Computed values

Q: What does HSE03 give for a (11-20) slab of PdNiIn2Bi [P3m1] (6.7-Å-thick slab)?
A: The density of states within about 0.2 eV of the Fermi level is 0.426 states/eV per atom.

Task: estimate the r²SCAN+D3(BJ) result for In_Zn in ZnSbI [C2/c] (1 out of 10) (remark: doubtful).
Answer: substitution energy 0.98 eV

Task: estimate the r²SCAN result for Li_In in Nb3In [Pm-3n] (1 out of 8).
Answer: substitution energy 1.92 eV

Task: estimate the PBEsol result for a (001) slab of Zr5Se4 [I4/m] (3.6-Å-thick slab).
Answer: ionization energy 3.76 eV